{"formula": "aqueous-phase [Ti(NH3)(H2O)5]3+", "case": "octahedrally coordinated, doublet spin state", "xc": "B3LYP-D4/C-PCM with 12 explicit outer waters", "mean bond length from Ti to ammonia [Å]": 2.179, "mean bond length from Ti to water [Å]": 2.066, "number of hydrogen bonds donated to the outer waters": 10, "number of hydrogen bonds accepted from the outer waters": 1}
{"formula": "aqueous [Ti(NH3)(OH)4]", "case": "trigonal bipyramidal, singlet", "xc": "B3LYP-D4/C-PCM with 12 explicit outer waters", "mean bond length from Ti to ammonia [Å]": 2.268, "mean bond length from Ti to hydroxide [Å]": 1.858, "number of hydrogen bonds donated to the outer waters": 5, "number of hydrogen bonds accepted from the outer waters": 5}